DFT results

1. Pd3Se2 (space group No. 155), neutral selenium self-interstitial, 45-atom cell, Pd-rich: PET-OMAD-S (machine-learned potential) formation enthalpy 1.91 eV
2. MgCd7Se4Te4 (space group No. 156), neutral selenium-site vacancy (site 1 of 4), 48-atom cell, from the pure elements: PBEsol formation enthalpy 2.71 eV
3. Ba2In5Al3 (space group No. 115), neutral aluminum-site vacancy (4-fold site), 30-atom cell, from the pure elements: SevenNet-0 (machine-learned potential) formation enthalpy 0.64 eV
4. Ga3PAs2 (space group Pm), neutral P interstitial, 24-atom cell, from the pure elements: HSE06 (remark: doubtful: it includes the strain energy of another functional's geometry) formation enthalpy 3.74 eV
5. I (space group No. 13), neutral single vacancy (site 2 of 2), 32-atom cell, from the pure elements: r2SCAN+D3(BJ) (remark: doubtful: it includes the strain energy of another functional's geometry) formation enthalpy 1.31 eV
6. Rb2MgCl2Br2 (space group No. 139), neutral magnesium-site vacancy, 35-atom cell, from the pure elements: r2SCAN formation enthalpy 7.70 eV
7. LaYAuSi3 (space group Fmmm), neutral Si interstitial, 24-atom cell, from the pure elements: LDA (remark: doubtful: it includes the strain energy of another functional's geometry) formation enthalpy 1.69 eV
8. Li3RhH4 (space group No. 63), neutral lithium self-interstitial, 48-atom cell, from the pure elements: LDA (remark: doubtful: it includes the strain energy of another functional's geometry) formation enthalpy -0.40 eV
9. TaSnS3Se (space group P3m1), neutral Se vacancy, 24-atom cell, from the pure elements: rVV10 formation enthalpy 2.28 eV
10. Sc2Pt4AlGe (space group No. 38), neutral aluminum-on-platinum antisite (next to 1 Al, 2 Ge, 4 Pt and 4 Sc), 24-atom cell, from the pure elements: SevenNet-0 (machine-learned potential) formation enthalpy 0.11 eV
11. Y2NiAl8 (space group No. 123), neutral aluminum-site vacancy (site 3 of 3), 33-atom cell, from the pure elements: PET-OMat-S (machine-learned potential) formation enthalpy 1.56 eV
12. Ta2Si (space group No. 62), neutral silicon-on-tantalum antisite (9-fold site), 24-atom cell, Si-rich: OFR2 (remark: doubtful: it includes the strain energy of another functional's geometry) formation enthalpy 1.67 eV